Calculated properties

LiB13C2 (space group Imma), (110) surface, ending in B over C, from the bulk band edges | HSE06 | IP 6.12 eV
monoclinic YCu$_{2}$O$_{4}$ (space group C2/c, No. 15), (111) face, top layer Cu, then O, from the bulk band edges | HSE06 | IP 5.95 eV
Sr2ZnO3 (space group Pnma), self-trapped hole | r2SCAN | self-trapping energy 0.44 eV | level energy relative to the VBM (E − E$_{VBM}$) 1.25 eV | energy cost of the lattice distortion 0.81 eV
CdSO4·H2O (space group P21/c), Cl_O, 4e Wyckoff site, (x, y, z) = (0.28, 0.1, 0.23) | r²SCAN with HSE06 band edges | (+/-) defect level above the top of the valence band 3.77 eV | (+/-) defect level below the bottom of the conduction band 1.86 eV
Hf2(CN2)N2 (space group P-3m1), Al on Hf's site | DD-RSH-CAM | (+/0) defect level above the top of the valence band 0.46 eV | (+/0) defect level below the bottom of the conduction band 3.52 eV | (0/-) defect level above the top of the valence band 0.67 eV | (0/-) defect level below the bottom of the conduction band 3.31 eV
ScAl7N8 (space group Cm), interstitial H, in the growth that favours it most | r²SCAN with HSE06 band edges | defect formation energy E^f for a mid-gap Fermi level 1.54 eV
BaCrS2 (space group P4/nmm), (101) surface, ending in Ba over S | r2SCAN | E$_{surf}$ 0.72 J m⁻²
monoclinic SrP$_{3}$ (space group C2/m, No. 12), H interstitial defect, in the growth that favours it most | r²SCAN with HSE06 band edges (remark: further charges may be stable) | ΔE$_{f}$(q = +1) with the Fermi energy at the VBM 0.89 eV | ΔE$_{f}$(q = -1) with the Fermi energy at the VBM 2.67 eV
Ti2Mn2CoIrSi2 (space group P-4m2), (101) surface, ending in 2 Ti over CoIr | r2SCAN | vacuum work function 3.42 eV
orthorhombic ordered Sr$_{0.5}$Ca$_{0.5}$CO$_{3}$ (space group Pmc2$_{1}$, No. 26), (100) face, top layer O, then SrCO, from the bulk band edges | HSE06 | IP 8.08 eV
perovskite YGaO$_{3}$, H interstitial defect | HSE06 | (+/-) defect level above the top of the valence band 4.80 eV | (+/-) defect level below the bottom of the conduction band 1.01 eV
monoclinic ordered AgGaSe$_{1.5}$S$_{0.5}$ (space group C2, No. 5), substitutional Si on the Ga site | DD-RSH-CAM | (+/0) defect level above the top of the valence band 2.09 eV | (+/0) defect level below the bottom of the conduction band 0.02 eV
trigonal Hf$_{2}$N$_{2}$S (space group P$\bar{3}$m1, No. 164), substitutional C on the N site | r²SCAN with HSE06 band edges (remark: further charges may be stable) | no. of unpaired e⁻ (charge +2) 1 | no. of unpaired e⁻ (charge 0) 1 | no. of unpaired e⁻ (charge -1) 0.00
double perovskite Sr$_{2}$CoNbO$_{6}$ (space group Fm$\bar{3}$m, No. 225), (311) face, top layer half a layer of Nb, then SrO$_{3}$ | r²SCAN+U | E$_{surf}$ 1.53 J m⁻²
tetragonal PuSn$_{2}$ (space group I4$_{1}$/amd, No. 141), (001) face, top layer Sn, then Pu | r2SCAN | outward relaxation of surface Sn atoms relative to the slab center -0.17 Å
monoclinic KHo(CO$_{3}$)$_{2}$ (space group C2/c, No. 15), neutral K-site vacancy, K-rich | r2SCAN | formation energy before relaxation 5.68 eV